With r2SCAN, we obtain for Li7Sr8Mg3Ga8Al14N31 (P1, no. 1) a formation energy per atom of -1.08 eV/atom.

Calculations on CrCoP (P-62m, no. 189) with r2SCAN yield a formation energy per atom of -0.54 eV/atom.

With r²SCAN+U, we obtain for AcCoO3 (Imma, no. 74) a formation energy per atom of -2.55 eV/atom.

Calculations on KBi3O3SIF (P21/m) with r²SCAN+rVV10 yield a formation energy per atom of -1.45 eV/atom.

Calculations on Cs4Li3TaAs4 (I-42m, no. 121) with optB86b-vdW yield a formation energy per atom of -0.67 eV/atom.

Calculations on MgTh2O4Se (P4/mmm, no. 123) with r2SCAN yield a formation energy per atom of -3.23 eV/atom.

Calculations on YBiO4 (P2/c, no. 13) with r²SCAN+rVV10 yield a formation energy per atom of -2.28 eV/atom.

Calculations on TlScO2 (R-3m, no. 166) with r2SCAN yield a formation energy per atom of -2.55 eV/atom.

With r2SCAN, we obtain for Sc2B3C (Imm2) a formation energy per atom of -0.68 eV/atom.

Calculations on Hf3V6C8 (P-31m, no. 162) (NM calculation) with r2SCAN yield a formation energy per atom of -0.73 eV/atom.

Calculations on Gd8MnGa7O24 (P21/c, no. 14) with r2SCAN yield a formation energy per atom of -2.94 eV/atom.

With r²SCAN+rVV10, we obtain for CaIn2Te2 (R-3m) a formation energy per atom of -0.89 eV/atom.

Calculations on BaRe2P2 (I4/mmm, no. 139) with r2SCAN yield a formation energy per atom of -0.63 eV/atom.

With r2SCAN, we obtain for In17Al15O48 (P-1) a formation energy per atom of -2.47 eV/atom.

Calculations on Ta3Sn2C2 (R-3m, no. 166) with r2SCAN yield a formation energy per atom of -0.36 eV/atom.

Calculations on Ba2SrMg2Cu2P4 (P-3m1, no. 164) with HSE06 yield a formation energy per atom of -0.97 eV/atom.

With HSEsol, we obtain for Pb16PdZr3Ti12O48 (Pm, no. 6) a formation energy per atom of -2.34 eV/atom.

With r²SCAN+rVV10, we obtain for CaHg2F6 (P-62m, no. 189) a formation energy per atom of -2.54 eV/atom.

With r2SCAN, we obtain for Ti8Hg6N5 (P-3m1, no. 164) a formation energy per atom of -1.10 eV/atom.

Calculations on CdGe5Te6 (P3m1, no. 156) with r²SCAN+D4 yield a formation energy per atom of -0.08 eV/atom.

Calculations on Sc4Zr4C7 (I4/mmm) with r2SCAN yield a formation energy per atom of -0.77 eV/atom.

Calculations on Lu2HfS5 (C2/m) with r²SCAN+D4 yield a formation energy per atom of -2.12 eV/atom.

Calculations on Ba5O4Te (Cmmm, no. 65) with r2SCAN yield a formation energy per atom of -2.61 eV/atom.

Calculations on In7HfV7O28(CO4) (Cm, no. 8) with PBEsol yield a formation energy per atom of -2.09 eV/atom.